[PBEsol] PtCuAl₄ in R3̄m: average DOS within approximately ±0.2 eV of the Fermi level = 0.345 states/eV per atom, direction-averaged ω_p = 7.335 eV, Drude ħω_p (ab-plane component) = 7.528 eV, c-axis Drude plasma frequency = 6.935 eV, product of resistivity and electron mean free path, averaged over directions = 9.234 10⁻¹⁶ Ω m², basal-plane resistivity scaling figure of merit (ρ_0λ) = 8.759 10⁻¹⁶ Ω m²
[PBEsol] In₃S in R3̄m: average DOS within approximately ±0.2 eV of the Fermi level = 0.334 states/eV per atom, average v_F = 9.583 10⁵ m/s, direction-averaged ω_p = 6.079 eV, c-axis Drude plasma frequency = 6.257 eV, product of resistivity and electron mean free path, averaged over directions = 14.09 10⁻¹⁶ Ω m², basal-plane resistivity scaling figure of merit (ρ_0λ) = 14.95 10⁻¹⁶ Ω m²